Calculated properties

Calculations on Ti on Si's site next to interstitial N in 4H-SiC (P63mc) (4H polytype, charge 0, spin 1/2, on the quasi-cubic site of Si, about Cs symmetry) with PBEsol on HSE06 geometries yield a net spin magnetization summed over all C sites of 0.40 electrons, a net spin magnetization summed over all N sites of 0.39 electrons, a net spin magnetization summed over all Si sites of 0.20 electrons and a net spin magnetization summed over all Ti sites of 0.01 electrons.
With HSE06, we obtain for a substitutional zinc impurity in cubic diamond (C) (charge 0, spin 1, about C2v symmetry) a net spin magnetization summed over all C sites of 1.75 electrons and a net spin magnetization summed over all Zn sites of 0.25 electrons.